Computed values

Task: estimate the DFT (LDA) result for KInSe2 in I4/mcm.
Answer: lowest optical-branch frequency at the BZ center (negative for an imaginary mode) 63.15 cm⁻¹

Q: What does optB88-vdW give for antifluorite Mg2Sn in Fm-3m (+3% (001) biaxial strain, out-of-plane dimension fixed)?
A: The lowest optical-branch frequency at the BZ center (negative for an imaginary mode) is 157.5 cm⁻¹.